Calculated properties

Ti3MoPt (space group #63), (0 1 0) slab, 7.9 Å thin film; HSE06 hybrid DFT; N(E) within ~0.2 eV of EF 0.749 states/eV per atom
MgSc2In (space group #225), neutral magnesium-site vacancy (VMg), 32-atom cell, μi = μi(pure element); PET-MAD-S 1.6 (machine-learned potential); energy of formation 0.69 eV
HfNb2VC4 (space group #139), (1 0 0) slab, 6.6 Å thin film; HSE06 hybrid DFT; work function 3.40 eV
In3GaAs4 (space group R3m), neutral F interstitial, 48-atom cell; r2SCAN meta-GGA; maximum host-atom displacement Δr_max 0.298 angstrom
SrNbO3 (space group I4/mcm), neutral Nb vacancy, 30-atom cell; r2SCAN meta-GGA; N(E) within ~0.4 eV of EF 0.089 states/eV per atom
B5P2AsSb2 (space group #160), bismuth substitutional on antimony (BiSb) (site 2 of 2), 1 out of 6; optB88-vdW; theoretical largest energy gap near the Fermi level 0.420 eV; theoretical gap between the highest occupied and lowest unoccupied levels 0.420 eV
BeZn8Te9 (space group R3m), far pair; HISS (remark: doubtful: it includes the strain energy of another functional's geometry); binding energy Eb of the defect pair (negative for attraction) -0.057 eV
Li4BaAs2 (space group R-3m); SevenNet-l3i5 (machine-learned potential); bulk modulus B0 27 GPa
YCu3Al2 (space group P6/mmm), neutral Al-on-Cu antisite, 54-atom cell, from the pure elements; r2SCAN meta-GGA; energy of formation -0.25 eV
Y2MnAsO8 (space group #119), (1 0 0) slab, 3.5 Å thin film; r2SCAN+rVV10; E_vac − E_VBM 5.94 eV
Rb2MnBr4 (space group #139); r2SCAN meta-GGA; largest single-site spin moment (m_max) 4.550 Bohr magnetons
Mg2LaAu4Zn (space group #166), (11-20) slab, 6.8 Å thin film; r2SCAN+D3(BJ)-ATM (remark: doubtful: it includes the strain energy of another functional's geometry); surface formation energy 1.12 J/m^2